Computed values

Crystal	Space group	Functional	Interband ε2 at 0.5 eV	Interband ε2 at 0.75 eV	Interband ε2 at 1 eV	Interband ε2 at 1.25 eV	Interband ε2 at 1.5 eV	Interband ε2 at 2 eV
ordered VW1.5Mo1.5	Immm, no. 71	r²SCAN	61	39	37	36	35	25
Cs2PaTe3O12	R-3m, no. 166	r²SCAN	0.00	0.00	0.00	0.01	0.03	0.20
Zr2Pd3Pt3	Pmmm, no. 47	r²SCAN	7.3	6.5	10	15	21	45
Nb4GaC2Sb	P-6m2, no. 187	r²SCAN	43	41	47	33	28	23